Calculated properties

| Compound | Space group | System | Functional | Remark | Result |
|---|---|---|---|---|---|
| trigonal Ca2SrTe3 | P-3m1, No. 164 | holes | r2SCAN+SOC | - | Seebeck coefficient at 600 K and a carrier concentration of 1e+21 cm⁻³ 46 uV/K |
| vacancy-ordered double perovskite cesium hexabromoplatinate | - | holes | HSE06+SOC | - | Seebeck coefficient at 600 K and a carrier concentration of 1e+18 cm⁻³ 766 uV/K; Seebeck coefficient at 600 K and a carrier concentration of 1e+19 cm⁻³ 568 uV/K; Seebeck coefficient at 600 K and a carrier concentration of 1e+20 cm⁻³ 372 uV/K; Seebeck coefficient at 600 K and a carrier concentration of 1e+21 cm⁻³ 191 uV/K |
| LaInF6 | Fm-3m | electrons | HSE06+SOC | - | Seebeck coefficient at 600 K and a carrier concentration of 1e+18 cm⁻³ -535 uV/K; Seebeck coefficient at 600 K and a carrier concentration of 1e+19 cm⁻³ -338 uV/K; Seebeck coefficient at 600 K and a carrier concentration of 1e+20 cm⁻³ -156 uV/K; Seebeck coefficient at 600 K and a carrier concentration of 1e+21 cm⁻³ -43 uV/K |
| Bi3Te2S | P-3m1 | electrons | r2SCAN+SOC | The undoped crystal's own electrons and holes change the coefficient by 10 μV/K or more up to 10²⁰ per cm³ at 300 K, up to 10²⁰ at 600 K and up to 10²¹ at 900 K, and the second set's often at heavier doping and lower temperature too. Those values, of which some even have their sign reversed, hang on the gap, and on giving electrons and holes the same relaxation time. r2SCAN usually makes a gap too narrow. HSE06 gives these bands a gap of 0.04 eV | Seebeck coefficient at 600 K and a carrier concentration of 1e+19 cm⁻³ 17 uV/K |